Task: estimate the r²SCAN result for TiW3C2Ge2 [P3m1, No. 156].
Answer: formation energy -0.2 eV/atom

Task: estimate the rev-vdW-DF2 result for CoAsS3 [C2/m, No. 12].
Answer: formation energy -0.3 eV/atom